| Crystal | Symmetry | Functional | Remark | Result | expt. |
|---|---|---|---|---|---|
| Co2Zr2TaN5 | C2/m | r2SCAN meta-GGA | - | volume 11 Å³/atom | - |
| CsFeMoO5 | P21 | r2SCAN meta-GGA | - | volume 22 Å³/atom | - |
| Te4VZr | P21/m | r2SCAN+rVV10 | - | formation energy -0.7 eV/atom | - |
| Cr2F14Mg2Na | C2/m | r2SCAN+U | the magnetic order is undecided | largest atomic moment 1.29 μB; magnetisation 0.13 T; size of the spin polarisation at Fermi level 100 %; lead of parallel spins over the best other order 0.0 meV per magnetic atom | - |
| O7Sn2W | P21/c | r2SCAN+rVV10 | - | formation energy -2.1 eV/atom | - |
| FeO4Ta | P2/c | r2SCAN+U+rVV10 | - | largest atomic moment 4.01 μB; magnetisation 0.00 T; lead of parallel spins over the best other order -17 meV per magnetic atom | FeO4Ta (P42/mnm): ordered moment 2.96 μB (for Fe, 77 K) |
| AsFe2O5 | C2/c | r2SCAN+U | - | volume 12 Å³/atom | - |
| IrMn2O6 | P-31m | r2SCAN+U | - | formation energy -1.5 eV/atom | - |